Calculated properties

GaAl2P3 (C222, #21), (010)-plane biaxial strain: -2% / LDA (remark: doubtful) / electron effective mass m*: 0.35 mₑ
BaSr2Ti3O9 (Cmmm, #65) / BLYP / electron effective mass m*: 0.57 mₑ
Lu2CdSe4 (Fd-3m, #227), (110)-plane biaxial strain: +0.5% / PBEsol / electron effective mass m*: 0.13 mₑ
PbZnSeTe (R3m, #160) / PBE / electron effective mass m*: 0.45 mₑ
MnZnS2 (Cm, #8), (001)-plane biaxial strain: +1.5% / PBEsol (remark: doubtful) / electron effective mass m*: 1.78 mₑ
InB3N4 (Imm2, #44) / r²SCAN+rVV10 / electron effective mass m*: 1.02 mₑ
cubic MgPb2TeO6, (001)-plane biaxial strain: +0.75% / PBEsol / electron effective mass m*: 0.47 mₑ
KLaTi2O6 (Fm-3m) / PBEsol / electron effective mass m*: 0.54 mₑ
hexagonal delafossite copper scandium oxide, ε_biax = -3% in the (0001) plane, all other strains zero / PBEsol / electron effective mass m*: 1.00 mₑ
ordered Mo0.75W0.25Te2 (Imm2, #44), (010)-plane biaxial strain: -2% / rev-vdW-DF2 (remark: doubtful) / electron effective mass m*: 0.42 mₑ
InMnF3 (R3m, #160) / PBE / electron effective mass m*: 0.44 mₑ
MgSnSiO5 (Amm2, #38), +2.4% uniaxial strain parallel to [001] / PBE / electron effective mass m*: 0.33 mₑ